## Hf2TaIr in P4/mmm, using the Hf2TaNi cell parameters
GGA-PBEsol results
remark: without LO-TO splitting
top optical phonon: 189 cm⁻¹

## ZrTiPt2Si2 in P-4m2, (100) plane strained biaxially by -1.6%
GGA-PBEsol results
remark: without LO-TO splitting
top optical phonon: 369 cm⁻¹

## Ti2CuAl8 in P4/mmm
GGA-PBEsol results
remark: without LO-TO splitting
top optical phonon: 353 cm⁻¹

## Al4N3P in Cm
GGA-PBEsol results
remark: without LO-TO splitting
top optical phonon: 678 cm⁻¹

## Al6P5As in C222
r²SCAN results
remark: without LO-TO splitting
top optical phonon: 455 cm⁻¹

## CsH2N in Cm, +1% biaxial strain in the (100) plane
vdW-DF2 results
remark: without LO-TO splitting
top optical phonon: 3294 cm⁻¹

## TiAl3-type NbGa3, uniaxial strain ε = -0.8% along [001]
r²SCAN results
remark: without LO-TO splitting
top optical phonon: 248 cm⁻¹

## PdPt3 in I4/mmm
GGA-PBEsol results
remark: without LO-TO splitting
top optical phonon: 208 cm⁻¹

## NaSc2BiO6 in R3
r²SCAN results
remark: without LO-TO splitting
top optical phonon: 658 cm⁻¹

## Sr3Ag2Zn2P4 in P-3m1
HSE results
remark: without LO-TO splitting
top optical phonon: 294 cm⁻¹

## In3Al2As3Sb2 in R3m
PET-OMat-S (machine-learned potential) results
remark: without LO-TO splitting
top optical phonon: 341 cm⁻¹

## HfRuAl2 in F-43m
GGA-PBEsol results
remark: without LO-TO splitting
top optical phonon: 339 cm⁻¹